First-principles data

Zn₂GeSiAs₄ in I-4, tetragonal, mobile electrons by HSE06 + spin-orbit coupling → S at carrier concentration 1e+18 cm⁻³ and T = 300 K -351 μV/K, S at carrier concentration 1e+19 cm⁻³ and T = 300 K -171 μV/K, S at carrier concentration 1e+20 cm⁻³ and T = 300 K -73 μV/K, S at carrier concentration 1e+21 cm⁻³ and T = 300 K -37 μV/K
Zr2RuPdSb2 in I-42d, electrons by r2SCAN + spin-orbit coupling (remark: The undoped crystal's own electrons and holes change the coefficient by 10 μV/K or more up to 10¹⁸ per cm³ at 900 K, and the second set's often at heavier doping and lower temperature too. Those values hang on the gap, and on giving electrons and holes the same relaxation time. HSE06 gives these bands a gap of 1.14 eV) → S at carrier concentration 1e+18 cm⁻³ and T = 300 K -529 μV/K, S at carrier concentration 1e+19 cm⁻³ and T = 300 K -332 μV/K, S at carrier concentration 1e+20 cm⁻³ and T = 300 K -152 μV/K, S at carrier concentration 1e+21 cm⁻³ and T = 300 K -43 μV/K
BaCa2MgSi2O8 in P-3, holes by HSE06 + spin-orbit coupling (remark: The holes are so heavy that they may hop rather than move in bands, which the calculation assumes) → S at carrier concentration 1e+18 cm⁻³ and T = 300 K 772 μV/K, S at carrier concentration 1e+19 cm⁻³ and T = 300 K 574 μV/K, S at carrier concentration 1e+20 cm⁻³ and T = 300 K 377 μV/K, S at carrier concentration 1e+21 cm⁻³ and T = 300 K 189 μV/K
BaLaGaO₄ in P2₁2₁2₁, orthorhombic, mobile electrons by r2SCAN + spin-orbit coupling → S at carrier concentration 1e+18 cm⁻³ and T = 300 K -532 μV/K, S at carrier concentration 1e+19 cm⁻³ and T = 300 K -342 μV/K, S at carrier concentration 1e+20 cm⁻³ and T = 300 K -185 μV/K, S at carrier concentration 1e+21 cm⁻³ and T = 300 K -54 μV/K
CaGeO₃ in C2/c, monoclinic, mobile electrons by HSE06 + spin-orbit coupling → S at carrier concentration 1e+18 cm⁻³ and T = 300 K -387 μV/K, S at carrier concentration 1e+19 cm⁻³ and T = 300 K -198 μV/K, S at carrier concentration 1e+20 cm⁻³ and T = 300 K -61 μV/K